According to r²SCAN, Ti2NCl2 in P-3m1, #164 has a calculated E_gap of 0.00 eV.